Computed values

B2 nickel monoaluminide, substitutional lithium on the nickel site by r2SCAN (remark: not checked against measurements) -> principal value of the isotropic elastic dipole tensor, P (positive = expansive) 2.8 eV
body-centered cubic molybdenum, platinum substitutional by RPBE (remark: the same calculation in PBEsol missed its lab check) -> principal value of the isotropic elastic dipole tensor, P (positive = expansive) -0.1 eV
Ag [Fm-3m], W on Ag's site by r2SCAN (remark: the same calculation in PBEsol missed its lab check) -> principal value of the isotropic elastic dipole tensor, P (positive = expansive) -0.1 eV
body-centered cubic columbium, germanium substitutional by RPBE (remark: the same calculation in PBEsol missed its lab check) -> principal value of the isotropic elastic dipole tensor, P (positive = expansive) -3.7 eV
3C-carborundum [F4̄3m], hydrogen interstitial defect, global-minimum configuration found for each charge state by DD-r2SCAN (remark: not checked against measurements) -> principal value of the isotropic elastic dipole tensor, P, for q = -1 and EF = E_VBM (positive = expansive) 3.7 eV
rocksalt titanium(IV) carbide [Fm3̄m], substitutional zinc on the titanium site by r2SCAN (remark: not checked against measurements) -> principal value of the isotropic elastic dipole tensor, P (positive = expansive) 3.0 eV
rocksalt tantalum(IV) carbide [Fm3̄m], substitutional aluminum on the tantalum site by PBEsol (remark: not checked against measurements) -> principal value of the isotropic elastic dipole tensor, P (positive = expansive) -5.2 eV
alpha-germanium, zinc substitutional, global-minimum configuration found for each charge state by r2SCAN -> principal value of the isotropic elastic dipole tensor, P, for q = -2 and EF = E_VBM (positive = expansive) 0.7 eV
fcc aluminium, gallium substitutional by PBEsol (remark: this method missed its lab check) -> principal value of the isotropic elastic dipole tensor, P (positive = expansive) 0.4 eV
zinc-blende SiGe [F-43m], interstitial Hf, an ordered alloy, in the lowest form on its migration path by HSE06 (remark: not checked against measurements) -> principal value of the isotropic elastic dipole tensor, P, for q = +1 and EF = E_VBM (positive = expansive) 8.9 eV
diamond cubic elemental silicon [Fd3̄m], rhodium interstitial defect, global-minimum configuration found for each charge state by r2SCAN -> principal value of the isotropic elastic dipole tensor, P, for q = +1 and EF = E_VBM (positive = expansive) 2.7 eV
zincblende gallium monoarsenide [F4̄3m], substitutional manganese on the gallium site, global-minimum configuration found for each charge state by r2SCAN -> principal value of the isotropic elastic dipole tensor, P, for q = -1 and EF = E_VBM (positive = expansive) 1.5 eV
rocksalt titanium(III) nitride [Fm3̄m], hydrogen interstitial defect, lowest-energy structure on the migration pathway by RPBE (remark: a rival form or path lies close; not checked against measurements) -> principal value of the isotropic elastic dipole tensor, P (positive = expansive) 4.9 eV
diamond (carbon), helium interstitial defect, lowest-energy structure on the migration pathway by r2SCAN (remark: this method missed its lab check) -> elastic dipole P at charge 0, with Pij = P δij (positive for expansion of the host) 12.1 eV
B2 ruthenium monoaluminide [Pm3̄m], substitutional manganese on the ruthenium site by RPBE (remark: not checked against measurements) -> principal value of the isotropic elastic dipole tensor, P (positive = expansive) 1.2 eV
NiSi2 [Fm-3m], Nb on Ni's site by RPBE (remark: not checked against measurements) -> principal value of the isotropic elastic dipole tensor, P (positive = expansive) 12.2 eV
zincblende gallium monophosphide [F4̄3m], substitutional manganese on the gallium site, global-minimum configuration found for each charge state by HSE06 (remark: not checked against measurements) -> principal value of the isotropic elastic dipole tensor, P, for q = -1 and EF = E_VBM (positive = expansive) 2.3 eV
MgO (magnesium monoxide) [Fm3̄m], substitutional scandium on the magnesium site, global-minimum configuration found for each charge state by DD-r2SCAN (remark: not checked against measurements) -> principal value of the isotropic elastic dipole tensor, P, for q = +1 and EF = E_VBM (positive = expansive) 5.3 eV
Rh (elemental rhodium) [Fm3̄m], rhenium–vacancy pair (Vac_Rh–Re_Rh), lowest-energy structure on the migration pathway by RPBE (remark: a rival form or path lies close; the same calculation in PBEsol missed its lab check) -> principal value of the isotropic elastic dipole tensor, P (positive = expansive) -6.5 eV
fcc copper, nickel–vacancy pair (Vac_Cu–Ni_Cu), lowest-energy structure on the migration pathway by r2SCAN (remark: a rival form or path lies close; the same calculation in PBEsol missed its lab check) -> principal value of the isotropic elastic dipole tensor, P (positive = expansive) -5.2 eV
c-boron nitride, substitutional scandium on the boron site, global-minimum configuration found for each charge state by HSE06 (remark: not checked against measurements) -> elastic dipole P at charge 0, with Pij = P δij (positive for expansion of the host) 33.9 eV
fcc nickel, vacancy, lowest-energy structure on the migration pathway by PBEsol (remark: the same calculation in RPBE missed its lab check) -> principal value of the isotropic elastic dipole tensor, P (positive = expansive) -5.4 eV
fcc iridium [Fm3̄m], indium substitutional by r2SCAN (remark: the same calculation in PBEsol missed its lab check) -> principal value of the isotropic elastic dipole tensor, P (positive = expansive) 11.0 eV
L12 Al3Sc [Pm-3m], Sb on Sc's site by PBEsol (remark: not checked against measurements) -> principal value of the isotropic elastic dipole tensor, P (positive = expansive) 6.4 eV
face-centered cubic cobalt metal, scandium substitutional by PBEsol (remark: the same calculation in RPBE missed its lab check) -> principal value of the isotropic elastic dipole tensor, P (positive = expansive) 10.5 eV
ferrite (elemental iron), zirconium substitutional by PBEsol (remark: the same calculation in RPBE missed its lab check) -> principal value of the isotropic elastic dipole tensor, P (positive = expansive) 13.7 eV
fluorite-type cobalt disilicide, substitutional phosphorus on the silicon site by RPBE (remark: not checked against measurements) -> principal value of the isotropic elastic dipole tensor, P (positive = expansive) -1.1 eV
W (wolfram) [Im3̄m], iron substitutional by PBEsol (remark: this method missed its lab check) -> principal value of the isotropic elastic dipole tensor, P (positive = expansive) -7.2 eV
bcc elemental tantalum, germanium substitutional by PBEsol (remark: this method missed its lab check) -> principal value of the isotropic elastic dipole tensor, P (positive = expansive) -3.5 eV